First-principles data

Calculations on a (1 0 1)-oriented Al4Ni2ZrSi surface in I4/mmm, No. 139 (no spin) with r2SCAN+rVV10 yield a surface energy per unit area of 1.78 J/m2.
With r2SCAN+U, we obtain for MoLu2O6 in C2/c, No. 15 an a-axis lattice thermal conductivity κ_lat at room temperature (r2SCAN+U, phonon BTE) of 2.53 W/(m·K), a κ_lat,b (300 K, BTE, r²SCAN+U) of 2.28 W/(m·K), a lattice thermal conductivity along the c axis at room temperature (BTE, r2SCAN+U) of 3.16 W/(m·K), a maximum directional κL at room temperature from the r2SCAN+U phonon Boltzmann transport equation of 3.38 W/(m·K), a thermal-conductivity-weighted median phonon mean free path Λ50 at room temperature (Boltzmann transport, r2SCAN with Hubbard U) of 21.9 nm and a κl,avg (300 K, isotopically pure, BTE, r²SCAN+U) of 2.72 W/(m·K).